{"compound": "Ti2SnMoS8", "space_group": "C2/m", "system": "shear strain of +5.4% between the [010] and [100] directions", "method": "PBE+SOC", "density of states within about 0.4 eV of the Fermi energy [states/eV per atom]": 0.406}